- O₇Rb₆Si₂ [P2₁/c, No. 14]: DFT-r2SCAN total magnetic moment per atom 0.00 Bohr magnetons per atom
- FeIn3 [P42/mnm]: DFT (LDA) shear elastic modulus 54 GPa, modulus of elasticity 136 GPa
- Cu₅O₁₈Te₃Zn₄(310) [C2/c, No. 15]: DFT-r2SCAN E_vac − E_VBM 5.93 eV
- KAlO2 [I-42d], (101) surface: r²SCAN+rVV10 specific surface energy 1.32 J m⁻²
- VAu7 [Fm-3m], (211) surface: r²SCAN+rVV10 specific surface energy 1.39 J m⁻²
- matlockite (ClFPb), Va_F defect: the study of a defect in HSE06 (on r²SCAN+rVV10's structures) HSE06 donor ionization energy 0.85 eV, EA − E_VBM of the defect (HSE06) 3.68 eV
- GaO₆Y₃ [Cmc2₁, No. 36]: DFT-r2SCAN electronic dielectric permittivity εel (r2SCAN meta-GGA) 3.84
- Er₂Sn₄Zr₃(0001) [P6₃/mcm, No. 193]: DFT-r2SCAN WF 3.52 eV
- Ag₇Li(112) [P4/mmm, No. 123]: DFT-r2SCAN specific surface energy 0.88 J m⁻²
- Br₆GdRb₃ [C2/c, No. 15]: DFT-r2SCAN (remark: the magnetic order is undecided) total magnetic moment per atom 0.70 Bohr magnetons per atom
- Ba4HfO6 [R-3c]: r²SCANh calculated minimum vertical gap between the valence and conduction bands 4.28 eV, calculated density 6.82 g cm⁻³, signed distance to the hull of all other phases (positive above) 59 meV per atom
- SiTe [Cmc2₁, No. 36]: HSE06 with spin-orbit coupling where it matters, at 300 K m*_DOS,h (HSE06) 1.25 m_e
- tetragonal In₂S₃: DFT-HSE06 calculated energy gap 1.87 eV; vs measured: band gap = 2.0 eV (β, direct)
- Cd3In2Se6 [R3]: r²SCAN+rVV10 calculated density 5.46 g cm⁻³, signed distance to the hull of all other phases (positive above) 21 meV per atom, atomization energy per atom 3.01 eV atom⁻¹
- Er₄Sb₃Se(001) [I4/mmm, No. 139]: r²SCAN+rVV10 specific surface energy 0.77 J m⁻²
- Co₄Mn₃Si(100) [I4/mmm, No. 139]: RPBE adsorption energy of atomic hydrogen at the GGA-RPBE level -0.68 eV, adsorption energy of atomic sulfur at the GGA-RPBE level -2.428 eV, RPBE adsorption energy of H relative to that of S 1.75 eV
- Hg₄STe₃ [P4̄3m, No. 215]: r²SCAN+rVV10 total magnetic moment per atom 0.00 Bohr magnetons per atom
- AcRhSr(101) [Pnma, No. 62]: DFT-r2SCAN specific surface energy 0.48 J m⁻²
- BiErTe₃ [R3m, No. 160]: DFT-HSE06 (remark: 4f levels left out) calculated energy gap 1.43 eV
- AsMg₂P₃Si₂ [C2, No. 5]: r²SCAN+rVV10 formation enthalpy -0.49 eV atom⁻¹
- As₂CeRh₂ [P4/nmm, No. 129]: DFT-r2SCAN calculated density 9.01 g cm⁻³, signed distance to the hull of all other phases (positive above) 0 meV per atom, atomization energy per atom 5.15 eV atom⁻¹, electronic density of states at the Fermi level N(EF) 0.61 per eV per atom
- Y4HfN4 [R-3m], neutral N vacancy: DFT-r2SCAN change in net spin moment caused by a single vacancy 0.00 μ_B
- BeRu₂Si [Fm3̄m, No. 225]: DFT-r2SCAN calculated energy gap 0.00 eV
- NaTlBaO3 [Cmcm]: DFT-HSE06 calculated minimum vertical gap between the valence and conduction bands 1.84 eV
- B₂CoIr₅Mg₂(110) [P4/mbm, No. 127]: learned potential, on a structure that it relaxed and DFT didn't S adsorption energy from a machine-learned potential (geometry optimized with that potential, not DFT) -2.89 eV
- AlGe₂La₂(011) [Immm, No. 71]: r²SCAN+rVV10 WF 3.95 eV
- Au₈CaCs₄Na₃ [Pm, No. 6]: DFT-r2SCAN cell volume per atom 32.5 Å3/atom
- InO₄PrSr(001) [P2₁2₁2₁, No. 19]: DFT-r2SCAN specific surface energy 0.99 J m⁻²
- double perovskite BiCl₆Cs₂Cu [Fm3̄m, No. 225]: r²SCAN+rVV10 total magnetic moment per atom 0.00 Bohr magnetons per atom
- Ge2As2Se5 [P-3m1]: r²SCAN+rVV10 shear elastic modulus 28 GPa, modulus of elasticity 69 GPa
- N₃Y₄(0001) [R3̄m, No. 166]: DFT-r2SCAN (remark: on (0001), next to Y) dissociative chemisorption energy of H₂ with fragments on neighbouring sites at the r²SCAN level -2.47 eV
- AlCoFe₃ [R3̄m, No. 166]: DFT-r2SCAN formation enthalpy -0.22 eV atom⁻¹